Simulation summary

Calculations on a Si atom (bonded to 1 H at 1.70 Å and 4 Si at 2.34 to 2.52 Å; bonded to the added H; 7.0 Å into the Si from the interface) at interstitial H (charge -1; 8.4 Å into the Si from the interface) in a stack of SiO₂ on (110) silicon with PBEsol ΔSCF on HSE06 geometries (remark: atoms' shifts narrowly missed their lab check; one small model of the interface; the frozen core made Si's shifts 12% too large in test molecules) yield a Si 2p binding energy shift with respect to the same atom without the defect of -0.43 eV, an initial-state contribution to the Si 2p core-level shift relative to the same atom without the defect of -0.45 eV and a core-hole screening contribution to the Si 2p shift with respect to the same atom in the absence of the defect of 0.02 eV.
With HSE06 ΔSCF, we obtain for a Si atom (bonded to 1 H at 1.56 Å and 3 Si at 2.30 to 2.37 Å; bonded to the added H; 2.7 Å into the Si from the interface) at interstitial H (charge +1; 2.2 Å into the Si from the interface) in a stack of Si₃N₄ on (001) silicon (remark: atoms' shifts narrowly missed their lab check; one small model of the interface; the frozen core made Si's shifts 12% too large in test molecules) a Si 2p binding energy shift with respect to the same atom without the defect of 1.05 eV.
Calculations on a Si atom (bonded to 1 N at 1.84 Å, 2 Si at 2.38 to 2.49 Å and 1 Ge at 2.53 Å; bonded to the added N; 1.8 Å into the Si0.75Ge0.25 from the Si0.75Ge0.25/SiO2 interface at the channel's upper face) at N on Si's site with added H (charge 0; 3.2 Å into the Si0.75Ge0.25 from the Si0.75Ge0.25/SiO2 interface at the channel's upper face) in a stack of HfO₂/SiO₂ on s-Si₀.₇₅Ge₀.₂₅(001) (pseudomorphic to Si) with HSE06 ΔSCF (remark: atoms' shifts narrowly missed their lab check; one small model of the interface; the alloy is an ordered stand-in; the frozen core made Si's shifts 12% too large in test molecules) yield a Si 2p binding energy shift with respect to the same atom without the defect of 1.03 eV.
With r2SCAN ΔSCF on HSE06 geometries, we obtain for a Si atom (bonded to 1 O at 1.62 Å, 1 N at 1.75 Å and 2 Si at 2.30 to 2.39 Å; 1.8 Å from the defect's centre; 0.8 Å into the Si0.75Ge0.25 from the interface) at an N dangling bond (backed by two Si) (charge 0; spin moment 1 μB; 0.2 Å into the Si0.75Ge0.25 from the interface) in a stack of nitrided SiO₂ on Si₀.₇₅Ge₀.₂₅(110) pseudomorphically strained to Si (remark: atoms' shifts narrowly missed their lab check; one small model of the interface; the mean of any spin-split line; the defect has rebonded away from its first site; the frozen core made Si's shifts 12% too large in test molecules) a Si 2p binding energy shift with respect to the same atom without the defect of 0.79 eV.
With HSE06 ΔSCF, we obtain for a Si atom (bonded to 1 H at 1.44 Å and 3 O at 1.59 to 1.60 Å; bonded to the added H; 1.9 Å into the amorphous SiO2 from the interface) at an N vacancy with added 2 H (charge 0; spin moment 1 μB; 0.3 Å into the amorphous SiO2 from the interface) in a stack of SiO₂ on (11̄00) GaN (remark: atoms' shifts narrowly missed their lab check; one small model of the interface; the mean of any spin-split line; atoms move off their sites; a lower structure may be missing; the frozen core made Si's shifts 12% too large in test molecules) a Si 2p binding energy shift relative to the average inside the defect-free amorphous SiO₂ of -0.87 eV.
Calculations on a C–Si defect pair (C_As–Si_Ga) in zinc blende gallium arsenide (charge 0, atom: Si with 1 C at 1.90 Å and 3 As at 2.45 Å, part of the defect) with PBEsol ΔSCF on r2SCAN geometries (remark: such values missed their lab check; one k-point can split like atoms by about 0.3 eV; the frozen core may make Si's shifts 10 to 20% too large; less sure, as charge may have moved towards the hole) yield a Si 2p core-level shift with respect to Si_Ga in the +1 charge state of -0.18 eV.
With PBEsol ΔSCF on HSE06 geometries, we obtain for a Si atom (bonded to 1 O at 1.62 Å and 3 N at 1.75 to 1.77 Å; 3.6 Å from the defect's centre; 1.6 Å into the amorphous Si3N4 from the interface) at an N vacancy with added Cl (charge 0; 1.9 Å into the amorphous SiO2 from the interface) in a stack of SiO₂ on the Si₃N₄ substrate (remark: atoms' shifts narrowly missed their lab check; one small model of the interface; atoms move off their sites; the frozen core made Si's shifts 12% too large in test molecules) a Si 2p binding energy shift with respect to the same atom without the defect of 0.22 eV, an initial-state contribution to the Si 2p core-level shift relative to the same atom without the defect of 0.39 eV and a core-hole screening contribution to the Si 2p shift with respect to the same atom in the absence of the defect of -0.17 eV.
With r2SCAN ΔSCF on HSE06 geometries, we obtain for a Si atom (bonded to 1 Si at 2.36 Å and 2 Ge at 2.39 to 2.56 Å; 2.0 Å from the defect's centre; 3.5 Å into the Si0.5Ge0.5 from the interface) at a Ge vacancy (charge 0; 2.1 Å into the Si0.5Ge0.5 from the interface) in a stack of pseudomorphic Si₀.₅Ge₀.₅/Si(001) (remark: atoms' shifts narrowly missed their lab check; one small model of the interface; the frozen core made Si's shifts 12% too large in test molecules) a Si 2p binding energy shift with respect to the same atom without the defect of -0.02 eV.
With r2SCAN ΔSCF on HSE06 geometries, we obtain for a Si atom (bonded to 2 O at 1.64 Å, 1 C at 2.01 Å and 1 Si at 2.48 Å; 1.6 Å from the defect's centre; 1.3 Å into the amorphous SiO2 from the interface) at an O vacancy (charge 0; 1.7 Å into the amorphous SiO2 from the interface) in a stack of SiO₂ on (112̄0) 4H-SiC (remark: atoms' shifts narrowly missed their lab check; one small model of the interface; the frozen core made Si's shifts 12% too large in test molecules; includes this model's interface dipole) a Si 2p XPS chemical shift from the mean binding energy in the defect-free 4H-SiC interior of 1.16 eV.
With r2SCAN ΔSCF, we obtain for a La–Si defect pair (La_Zr–Si_Zr) in monoclinic zirconia (charge -1, atom: Si with 4 O at 1.63 to 1.69 Å, part of the defect) (remark: such values missed their lab check; the frozen core may make Si's shifts 10 to 20% too large) a Si 2p core-level shift with respect to Si_Zr in the 0 charge state of -0.37 eV, a Si 2p BE shift due to initial-state effects, relative to the Si-on-Zr defect at q = 0 of -0.41 eV and a final-state relaxation contribution to the Si 2p BE shift (reference: Si on the Zr sublattice at charge 0) of 0.04 eV.
With PBEsol ΔSCF on r2SCAN geometries, we obtain for a La–P defect pair (La_Zr–P_Si) in zircon-type ZrSiO₄ (charge -2, atom: Si with 4 O at 1.67 to 1.71 Å and 1 P at 2.30 Å, 2.3 Å from the defect) (remark: such values missed their lab check; the frozen core may make Si's shifts 10 to 20% too large) a Si 2p core-level binding energy shift from the defect-free crystal of -0.69 eV.
With HSE06 ΔSCF on r2SCAN geometries, we obtain for a Hf–vacancy defect pair (Hf_Si–v_N) in beta-silicon nitride (charge +3, on the N site with 3 Si at 1.73 Å, atom: Si with 3 N at 1.67 to 1.70 Å, 2.7 Å from the defect) (remark: such values missed their lab check; the frozen core may make Si's shifts 10 to 20% too large) a Si 2p core-level binding energy shift from the defect-free crystal of 2.37 eV.
Calculations on a Si atom (bonded to 4 O at 1.57 to 1.77 Å; 3.4 Å from the defect's centre; 4.5 Å into the amorphous SiO2 from the interface) at an O vacancy (charge +2; 2.7 Å into the amorphous SiO2 from the interface) in a stack of non-crystalline SiO₂ on top of a single MoS₂ monolayer with HSE06 ΔSCF on HSE06+D3(BJ) geometries (remark: atoms' shifts narrowly missed their lab check; one small model of the interface; atoms move off their sites; not converged with the cell's size; the frozen core made Si's shifts 12% too large in test molecules) yield a Si 2p binding energy shift with respect to the same atom without the defect of 1.73 eV.
Calculations on a Si–vacancy defect pair (Si_Ga–v_P) in cubic gallium phosphide (charge 0, atom: Si with 3 P at 2.32 to 2.35 Å, part of the defect) with PBEsol ΔSCF on r2SCAN geometries (remark: such values missed their lab check; one k-point can split like atoms by about 0.3 eV; the frozen core may make Si's shifts 10 to 20% too large) yield a Si 2p core-level shift with respect to Si_Ga in the +1 charge state of -1.55 eV.
With PBEsol ΔSCF on HSE06 geometries, we obtain for a Si atom (bonded to 3 O at 1.61 to 1.62 Å and 1 Si at 2.31 Å; bonded to the added O; 0.2 Å into the Si from the Si/SiO2 interface at the channel's upper face) at interstitial O (charge 0; 0.8 Å into the Si from the Si/SiO2 interface at the channel's upper face) in a stack of HfO₂/SiO₂ gate stack on Si(001) (remark: atoms' shifts narrowly missed their lab check; one small model of the interface; the frozen core made Si's shifts 12% too large in test molecules) a Si 2p binding energy shift with respect to the same atom without the defect of 0.42 eV, an initial-state contribution to the Si 2p core-level shift relative to the same atom without the defect of -0.04 eV and a core-hole screening contribution to the Si 2p shift with respect to the same atom in the absence of the defect of 0.46 eV.
Calculations on a Si atom (bonded to 4 O at 1.58 to 1.81 Å; 2.4 Å from the defect's centre; 4.5 Å into the amorphous SiO2 from the interface) at an O vacancy (charge +2; 2.9 Å into the amorphous SiO2 from the interface) in a stack of a-Al₂O₃ on a-SiO₂ with r2SCAN ΔSCF on HSE06 geometries (remark: atoms' shifts narrowly missed their lab check; one small model of the interface; the frozen core made Si's shifts 12% too large in test molecules) yield a Si 2p binding energy shift with respect to the same atom without the defect of 2.71 eV.
Calculations on B on C's site next to Mg on Si's site in 4H-SiC [P63mc] (4H polytype, charge -1, on the C site with 4 Si at 1.89 Å and the Si site with 4 C at 1.89 to 1.90 Å, atom: Si with 3 C at 1.87 to 1.91 Å and 1 B at 1.92 Å, 1.9 Å from the defect) with r2SCAN ΔSCF (remark: such values missed their lab check; the frozen core may make Si's shifts 10 to 20% too large) yield a Si 2p BE shift referenced to the same crystallographic site in the pristine host of -0.82 eV, a Si 2p core-level shift with respect to the site-averaged pristine bulk value of -0.83 eV, an initial-state contribution to the Si 2p core-level shift relative to the same site in the perfect crystal of -0.72 eV and a core-hole screening component of the silicon 2p XPS chemical shift vs. the same crystallographic site in the defect-free crystal of -0.10 eV.
With r2SCAN ΔSCF, we obtain for a Sb–Si defect pair (Sb_Ge–Si_Ge) in rutile germanium dioxide (charge +1, atom: Si with 6 O at 1.76 to 1.85 Å, part of the defect) (remark: such values missed their lab check; the frozen core may make Si's shifts 10 to 20% too large) a Si 2p core-level shift with respect to Si_Ge in the 0 charge state of 0.39 eV, a Si 2p BE shift due to initial-state effects, relative to the Si-on-Ge defect at q = 0 of 0.38 eV and a final-state relaxation contribution to the Si 2p BE shift (reference: Si on the Ge sublattice at charge 0) of 0.01 eV.
With HSE06 ΔSCF, we obtain for a Si atom (bonded to 2 O at 1.58 to 1.66 Å and 2 N at 1.72 to 1.87 Å; 2.5 Å from the defect's centre; 1.4 Å into the amorphous Si2N2O from the interface) at a Si dangling bond (backed by two N and one O) (charge +1; 3.6 Å into the amorphous Si2N2O from the interface) in a stack of Si₂N₂O on (001) silicon (remark: atoms' shifts narrowly missed their lab check; one small model of the interface; the frozen core made Si's shifts 12% too large in test molecules; includes this model's interface dipole) a binding-energy shift of the Si 2p photoemission line from its mean position in the defect-free Si interior of 4.36 eV.
With PBEsol ΔSCF on HSE06 geometries, we obtain for a Si atom (bonded to 3 O at 1.62 to 1.65 Å and 1 Si at 2.51 Å; 1.3 Å from the defect's centre; 5.3 Å into the amorphous SiO2 from the interface) at an O vacancy (charge 0; 4.5 Å into the amorphous SiO2 from the interface) in a stack of Si₀.₅Ge₀.₅(001)/SiO₂ heterostructure with the Si₀.₅Ge₀.₅ epitaxially strained to Si (remark: atoms' shifts narrowly missed their lab check; one small model of the interface; the alloy is an ordered stand-in; a final state kept from drawing electrons into an empty level; the frozen core made Si's shifts 12% too large in test molecules; includes this model's interface dipole) a Si 2p core-level shift relative to the mean binding energy inside defect-free Si₀.₅Ge₀.₅ of 3.50 eV, an initial-state contribution to the Si 2p core-level shift relative to the mean line position inside defect-free Si₀.₅Ge₀.₅ of 1.60 eV and a core-hole relaxation part of the Si 2p chemical shift with respect to the mean line inside the defect-free Si₀.₅Ge₀.₅ of 1.90 eV.
With r2SCAN ΔSCF on HSE06 geometries, we obtain for a Si atom (bonded to 4 N at 1.66 to 1.86 Å; 3.1 Å from the defect's centre; 3.2 Å into the amorphous Si3N4 from the interface at the metal face (0001) of Al0.25Ga0.75N) at an N vacancy (charge +3; 5.3 Å into the amorphous Si3N4 from the interface at the N face (000-1) of Al0.25Ga0.75N) in a stack of Si₃N₄ on polar-face Al₀.₂₅Ga₀.₇₅N (remark: atoms' shifts narrowly missed their lab check; one small model of the interface; includes a wider rearrangement of the stack; atoms move off their sites; the frozen core made Si's shifts 12% too large in test molecules) a Si 2p binding energy shift with respect to the same atom without the defect of 1.29 eV.
With r2SCAN ΔSCF on HSE06 geometries, we obtain for a Si atom (bonded to 4 O at 1.59 to 1.71 Å; 2.1 Å from the defect's centre; 1.7 Å into the amorphous SiO2 from the interface) at an O vacancy (charge +2; 0.3 Å into the amorphous Hf0.5Zr0.5O2 from the interface) in a stack of a-Hf₀.₅Zr₀.₅O₂ on a-SiO₂ (remark: atoms' shifts narrowly missed their lab check; one small model of the interface; includes a wider rearrangement of the stack; atoms move off their sites; the frozen core made Si's shifts 12% too large in test molecules) a Si 2p binding energy shift with respect to the same atom without the defect of 1.82 eV.
With r2SCAN ΔSCF on HSE06 geometries, we obtain for a Si atom (bonded to 3 N at 1.64 to 1.71 Å; 1.9 Å from the defect's centre; 4.5 Å into the amorphous Si3N4 from the interface at the N face (000-1) of GaN) at an N vacancy (charge +3; 5.3 Å into the amorphous Si3N4 from the interface at the N face (000-1) of GaN) in a stack of Si₃N₄ on polar-face GaN (remark: atoms' shifts narrowly missed their lab check; one small model of the interface; includes a wider rearrangement of the stack; the frozen core made Si's shifts 12% too large in test molecules) a Si 2p binding energy shift relative to the average inside the defect-free amorphous Si₃N₄ of 0.97 eV.
With r2SCAN ΔSCF, we obtain for a Si–Si defect pair (Si_As–Si_B) in c-boron arsenide (charge 0, atom: Si with 1 Si at 2.24 Å and 3 As at 2.28 Å, part of the defect) (remark: such values missed their lab check; one k-point can split like atoms by about 0.3 eV; the frozen core may make Si's shifts 10 to 20% too large) a Si 2p core-level shift with respect to Si_B in the +1 charge state of -0.98 eV, a Si 2p BE shift due to initial-state effects, relative to the Si-on-B defect at q = +1 of -1.05 eV and a final-state relaxation contribution to the Si 2p BE shift (reference: Si on the B sublattice at charge +1) of 0.07 eV.
Calculations on a Si atom (bonded to 2 O at 1.64 to 1.67 Å, 1 N at 1.73 Å and 1 Si at 2.42 Å; 1.5 Å from the defect's centre; 1.5 Å into the amorphous Si4O5N2 from the interface) at an N vacancy (charge 0; spin moment 1 μB; 0.4 Å into the amorphous Si4O5N2 from the interface) in a stack of Si₄O₅N₂ on (001) silicon with HSE06 ΔSCF (remark: atoms' shifts narrowly missed their lab check; one small model of the interface; the mean of any spin-split line; the frozen core made Si's shifts 12% too large in test molecules) yield a Si 2p binding energy shift with respect to the same atom without the defect of -0.48 eV.
With r2SCAN ΔSCF, we obtain for a Si–Te defect pair (Si_Al–Te_As) in zinc blende aluminum arsenide [F4̄3m] (charge 0, atom: Si with 3 As at 2.41 Å and 3 Al at 2.93 to 2.94 Å, part of the defect) (remark: such values missed their lab check; one k-point can split like atoms by about 0.3 eV; the frozen core may make Si's shifts 10 to 20% too large; less sure, as charge may have moved towards the hole) a Si 2p core-level shift with respect to Si_Al in the +1 charge state of -1.62 eV and a final-state relaxation contribution to the Si 2p BE shift (reference: Si on the Al sublattice at charge +1) of -0.05 eV.
Calculations on a Si–H defect pair (Si_La–Hᵢ) in hexagonal lanthanum oxide [P3̄m1] (charge +2, atom: Si with 4 O at 1.65 to 1.67 Å, part of the defect) with PBEsol ΔSCF on r2SCAN geometries (remark: such values missed their lab check; the frozen core may make Si's shifts 10 to 20% too large) yield a Si 2p core-level shift with respect to Si_La in the +1 charge state of 0.11 eV.
With PBEsol ΔSCF on r2SCAN geometries, we obtain for an O–Si defect pair (O_N–Si_B) in cubic boron nitride (charge 0, atom: Si with 1 O at 1.68 Å, 3 N at 1.73 to 1.91 Å and 1 B at 2.05 Å, part of the defect) (remark: such values missed their lab check; the frozen core may make Si's shifts 10 to 20% too large) a Si 2p core-level shift with respect to Si_B in the +1 charge state of -1.70 eV.
Calculations on a Si atom (bonded to 2 O at 1.70 to 1.80 Å and 2 Si at 2.41 to 2.44 Å; 0.0 Å from the defect's centre; 0.1 Å into the Si from the interface) at a Si dangling bond (backed by two Si and one O) (charge +1; 0.1 Å into the Si from the interface) in a stack of Al₂O₃ on (001) silicon with r2SCAN ΔSCF on HSE06 geometries (remark: atoms' shifts narrowly missed their lab check; one small model of the interface; the frozen core made Si's shifts 12% too large in test molecules) yield a binding-energy shift of the Si 2p photoemission line from its mean position in the defect-free Si interior of 2.80 eV.
Calculations on a Si atom (bonded to 1 B at 2.08 Å and 3 Si at 2.32 to 2.37 Å; bonded to the added B; 1.9 Å into the Si from the interface) at a Si dangling bond (backed by two Si and one O) with B in place of the Si (charge 0; 0.9 Å into the Si from the interface) in a stack of HfO₂ on (001) silicon with HSE06 ΔSCF (remark: atoms' shifts narrowly missed their lab check; one small model of the interface; the frozen core made Si's shifts 12% too large in test molecules) yield a binding-energy shift of the Si 2p photoemission line from its mean position in the defect-free Si interior of -0.17 eV.
Calculations on a Si atom (bonded to 4 O at 1.61 to 1.67 Å; 2.6 Å from the defect's centre; 0.2 Å into the amorphous HfO2 from the interface) at interstitial H (charge +1; 0.9 Å into the amorphous SiO2 from the interface) in a stack of a-HfO₂ on a-SiO₂ with PBEsol ΔSCF on HSE06 geometries (remark: atoms' shifts narrowly missed their lab check; one small model of the interface; the frozen core made Si's shifts 12% too large in test molecules; includes this model's interface dipole) yield a Si 2p binding energy shift relative to the average inside the defect-free amorphous SiO₂ of 0.05 eV, an initial-state Si 2p CLS vs. the mean line of the defect-free a-SiO₂ interior of 0.51 eV and a Si 2p final-state shift, referenced to the mean peak position in the interior of the pristine amorphous SiO₂ of -0.46 eV.
With HSE06 ΔSCF, we obtain for a Si atom (bonded to 3 O at 1.60 to 1.64 Å and 1 Si at 2.28 Å; 2.6 Å from the defect's centre; 2.5 Å into the amorphous SiO2 from the interface) at an O vacancy (charge 0; 1.3 Å into the amorphous SiO2 from the interface) in a stack of a-SiO₂/β-Ga₂O₃(2̄01) (remark: atoms' shifts narrowly missed their lab check; one small model of the interface; the frozen core made Si's shifts 12% too large in test molecules) a Si 2p binding energy shift relative to the average inside the defect-free amorphous SiO₂ of -1.96 eV.